- IrNi3Sc2Ge4 in P-4m2: DFT-r2SCAN volume 15.2 Å³/atom
- Ru3Ta2Ge2 in R3m: DFT-r2SCAN electrons per atom (filled shells, Ta 5d) 3.7, band centre from the valence band top (filled shells, Ta 5d) -3.06 eV, electrons per atom (filled shells, Ru 4d) 7.4, band centre from the valence band top (filled shells, Ru 4d) -2.94 eV, electrons per atom (filled shells, Ge 4s) 1.3, band centre from the valence band top (filled shells, Ge 4s) -9.61 eV
- AlY2 in Cmcm: DFT-r2SCAN mean Bader basin volume (Y) 21.6 Å³, mean Bader basin volume (Al) 34.5 Å³
- UNBr in R-3m: r2SCAN+rVV10 theoretical band gap with spin-orbit coupling 0.00 eV
- Ca2TlLiCl6 in R3: DFT-HSE06 theoretical band gap 5.19 eV
- Nb3SrSe6 in P63/mcm: r2SCAN+rVV10 plasma frequency 1.93 eV, rms Fermi velocity 2.90 ×10⁵ m/s, resistivity times mean free path 38.4 ×10⁻¹⁶ Ω m², lowest plasma frequency 1.15 eV, highest plasma frequency 2.22 eV, resistivity times mean free path along best axis 29.1 ×10⁻¹⁶ Ω m²
- ZrAu2RbCsTe4 in P2: r2SCAN+rVV10 electron density of states mass 0.77 m_e, effective density of conduction states at 300 K 1.7e+19 per cm³, distance to the next conduction band 0.57 eV, hole mass 0.89 m_e, hole density of states mass 1.1 m_e, effective density of valence states at 300 K 3e+19 per cm³
- Ni2Sc5Sb in I4/mcm: DFT-r2SCAN quadrupole coupling size (Sb) 15.1 MHz, highest NQR line (Sb) 4.54 MHz